Calculated properties

When Nb2Co7 (C2/m) (+1.6% biaxial strain in the (100) plane) is calculated with r2SCAN, the net magnetic moment μ is 1.00 μ_B/atom.

When orthorhombic Ta₂MoO₈ (Cmm2, orthorhombic) ([010]–[001] shear strain: +2.25%) is calculated with r2SCAN (remark: doubtful: the cells may differ in a second way, such as a distortion that only some of them made, so their differences needn't come from the stated change), the harmonic mean of the directional hole effective masses is 2.500 m_e and the ΔE vs. the undeformed cell is 0.685 meV/atom.

We ran LDA on cubic Ru₂FeAl (Fm-3m, cubic) (-1.6% (110) biaxial strain) (remark: not the ground state) and found that its net magnetic moment μ is 0.69 μ_B/atom.

When tetragonal TaNi₆As (P4/mmm, tetragonal) is calculated with MACE-MPA-0 (machine-learned potential), the ΔHf is -0.24 eV/atom.

We ran PBEsol on Mo6Co7 (R-3m) and found that its a-axis lattice constant is 4.688 Å, its unit-cell edge length c is 25.13 Å, its volumetric mass density is 10.29 g/cm^3, its ⟨dNN⟩ is 2.446 Å, its d_min(Co–first shell) is 2.340 Å and its maximum first-shell bond length around cobalt is 2.829 Å. Measurements on Mo6Co7 (R-3m) find a = 4.762, c = 25.617 Å (rhombohedral, X-ray diffraction).

When C6H4ClNO (P21) (at 1 GPa) is calculated with r²SCAN+D3(BJ) (remark: doubtful), the effective mass of electrons is 5.24 m_e.

We ran PBEsol on rhombohedral CdAlSbSe (R3m, rhombohedral) and found that its ΔHf is -0.37 eV/atom.

We ran WC on tetragonal Fe₆PtPdNi₂ (P4mm, tetragonal) and found that its electronic DOS in a window of about ±0.2 eV centered on the Fermi energy is 0.753 states/eV per atom, its degree of spin polarisation around EF is -54.02 % and its maximum local spin moment is 2.888 μ_B.

We ran GAM on trigonal PdRu₆Sn₄ (P3m1, trigonal) and found that its electronic DOS in a window of about ±0.4 eV centered on the Fermi energy is 0.881 states/eV per atom, its degree of spin polarisation around EF is -11.66 % and its maximum local spin moment is 1.298 μ_B.

When FeNi9Pd2 (P4/mmm) is calculated with TM, the net magnetic moment μ is 0.79 μ_B/atom.

When IrRu4Ni3 (P2/m) is calculated with MACE-MPA-0 (machine-learned potential), the isotropic shear modulus μ (Hill approximation) is 140.3 GPa, the isotropic Young's modulus in the Voigt–Reuss–Hill (VRH) scheme is 358.8 GPa, the Poisson's ratio (Hill) is 0.279, the isotropic aggregate VP is 6.095 km s⁻¹, the aggregate shear-wave velocity VS is 3.376 km s⁻¹ and the ΘD (elastic) is 475.8 K.

When Pb2MgZnS4 (Pmm2) is calculated with SevenNet-0 (machine-learned potential) (remark: without LO-TO splitting), the top zone-centre optical mode is 269 cm^-1.

We ran HSE06 on monoclinic CaV₃O₈ (C2/m, monoclinic) and found that its net magnetic moment μ is 0.08 μ_B/atom.

When CrIrPd6 (P4/mmm) is calculated with MS-B86bl (remark: doubtful), the calculated Eg is 0.00 eV.

When tetragonal barium molybdate (+1.5% (001) biaxial strain) is calculated with B3PW91, the calculated minimum direct energy gap is 5.981 eV. Experiment gives unstrained BaMoO4 (scheelite, I41/a) an optical gap of 4.47 eV (powder, ball-milled 30 min at 850 rpm, crystallite size 27 nm, UV-Vis absorption).

When LaIr2GeSi (I4mm) is calculated with PBEsol, the elastic tensor component C33 is 216.8 GPa, the elastic tensor component C44 is 104.6 GPa, the Poisson's ratio (Hill) is 0.238, the isotropic aggregate VP is 4.959 km s⁻¹, the aggregate shear-wave velocity VS is 2.909 km s⁻¹ and the ΘD (elastic) is 368.1 K.

When A15 Mo₃Pt (-2% (001) biaxial strain) is calculated with MACE-MPA-0 (machine-learned potential), the ΔE vs. the undeformed cell is 19.96 meV/atom and the average in-plane stress (tensile positive) is -10.65 GPa.

We ran HSE06 on tetragonal Cs₄TaV₃N₈ (P-4m2, tetragonal) and found that its calculated minimum direct energy gap is 1.579 eV.

We ran PBEsol on orthorhombic Hf₂Al (Cmcm, orthorhombic) and found that its volume is 19.5 Å^3/atom.

When cubic YCrNi₄ (F-43m, cubic) is calculated with PBEsol, the ΔHf is -0.13 eV/atom.

When trigonal Hg₂Cd₄S₃Se₃ (P3m1, trigonal) (-0.8% (0001) biaxial strain) is calculated with PBEsol, the ΔE vs. the undeformed cell is 1.123 meV/atom and the average in-plane stress (tensile positive) is -0.736 GPa.

We ran HSE06 on tetragonal Nb₃Ag (P4/nmm, tetragonal) (remark: without LO-TO splitting) and found that its top zone-centre optical mode is 237 cm^-1.

We ran MACE-MPA-0 (machine-learned potential) on Ti2Nb2Cr6CoNi (P2/m) (remark: without LO-TO splitting) and found that its top zone-centre optical mode is 286 cm^-1.

We ran HLE17 on tetragonal W₂PdPtNi₂ (P4mm, tetragonal) and found that its electronic DOS in a window of about ±0.2 eV centered on the Fermi energy is 0.787 states/eV per atom.

When monoclinic GeClBr (C2/m, monoclinic) is calculated with GLLB-SC, the harmonic mean of the directional hole effective masses is 1.926 m_e.

We ran HSE06 on tetragonal ordered AlP₀.₄As₀.₆ (I-4m2, tetragonal) (under an applied pressure of 1 GPa) and found that its calculated minimum direct energy gap is 2.252 eV and its median optical transition energy E_med is 5.599 eV.

When triclinic Na₈Mo₂N₄SO₃ (P1, triclinic) (under an applied pressure of 2.5 GPa) is calculated with PBEsol (remark: doubtful), the harmonic mean of the directional hole effective masses is 5.240 m_e.

We ran PBEsol on orthorhombic YInPt₂O₇ (Imma, orthorhombic) (remark: without LO-TO splitting) and found that its top zone-centre optical mode is 707 cm^-1.

We ran PBEsol on monoclinic RuAsS (P2₁, monoclinic) (with the lattice vectors of RuAsSe) and found that its effective mass of electrons is 0.86 m_e.

When tetragonal MnAlPb (P4/nmm, tetragonal) is calculated with PET-OMat-S (machine-learned potential) (remark: without LO-TO splitting), the top zone-centre optical mode is 269 cm^-1.

We ran MACE-MPA-0 (machine-learned potential) on Au7Ni2In2 (Immm) and found that its ΔHf is -0.03 eV/atom.

We ran PBEsol on tetragonal Cu₂IrAl₃ (P4/mmm, tetragonal) and found that its ΔHf is -0.43 eV/atom.